First-principles data

| Crystal | Space group | System | Functional | Formation energy [eV/atom] | measured |
|---|---|---|---|---|---|
| ZnSiO₃ | Cmme | - | DFT-HSE06 | -2.4 | ZnSiO3 (phase not stated): formation enthalpy -294.6 kcal/mol (298 K) |
| Mo₈BC₇ | Fm3̄m | NSP calculation | DFT-r2SCAN | 0.1 | - |
| Tm₂BaSe₄ | Pnma | - | r2SCAN+rVV10 | -2.3 | - |
| wurtzite-derived MoZn₃N₄ | - | - | DFT-r2SCAN | -0.4 | - |
| Bi2OTe2 | P4/nmm | - | r2SCAN+rVV10 | -0.5 | - |
| Cd₅Sc | Cmmm | - | DFT-r2SCAN | -0.2 | - |
| RhSbTe | P213 | - | r2SCAN+rVV10 | -0.6 | - |
| α-La₂S₃ | - | - | DFT-r2SCAN | -2.5 | formation enthalpy -1287 kJ/mol (orthorhombic) |
| HgGe₁₅Si₁₆S₄₈ | P1 | - | r2SCAN+D4 | -0.5 | - |
| VCu₃Se₄ | I4̄2m | - | DFT-r2SCAN | -0.4 | - |
| AlNaTe₂ | I4̄2d | - | DFT-HSE06 | -0.8 | - |
| RhCr₁₂Ba₁₇S₃₆ | P1 | - | DFT-HSE06 | -1.6 | - |
| Ni₆Ta₇ | R3̄m | - | DFT-r2SCAN | -0.3 | - |
| Mg₂SrSb₂ | P3̄m1 | - | DFT-r2SCAN | -0.9 | - |
| Al₄AuRu₃ | Pmmm | - | DFT-r2SCAN | -0.7 | - |
| Ga₄As₃Se | I4̄2m | - | r2SCAN+rVV10 | -0.3 | - |
| Cu₂Pd₅Li | I4/mmm | - | DFT-r2SCAN | -0.2 | - |
| Cu₅Ge₂Se₇ | C2 | - | HSE06+D3 | -0.3 | - |
| Ag₄Mg₆La | P6̄m2 | - | DFT-r2SCAN | -0.2 | - |
| Sr3CaMg8(PO4)8 | P-3 | - | PBE0 | -2.8 | - |
| VInCl₃ | P6₃cm | - | r2SCAN+rVV10 | -1.5 | - |
| Pd4Au3Zn | P4/mmm | - | DFT-r2SCAN | -0.2 | - |